Calculated properties

crystal  symmetry  system  theory  result
ZnW$_6$SiSe$_6$  P$\bar{6}$, No. 174  +0.75% [0001] uniaxial strain  LDA  density of states N(E) averaged over approximately E$_F$ ± 0.4 eV 0.321 states/eV per atom
Pt$_3$CoTiSi$_{10}$  R3m, No. 160  -  PBE  density of states N(E) averaged over approximately E$_F$ ± 0.4 eV 0.306 states/eV per atom
Rh$_6$ScC$_2$S$_2$  Pm, No. 6  (100)-plane biaxial strain: +2%  PBEsol  density of states N(E) averaged over approximately E$_F$ ± 0.4 eV 0.575 states/eV per atom; E$_{strained}$ − E$_{unstrained}$ 4.313 meV/atom; average in-plane normal stress (+ tensile, − compressive) 2.459 GPa
NiPtSi$_2$  P2$_1$, No. 4  (001)-plane biaxial strain: +1%  PBE  density of states N(E) averaged over approximately E$_F$ ± 0.4 eV 0.302 states/eV per atom; average in-plane normal stress (+ tensile, − compressive) 1.663 GPa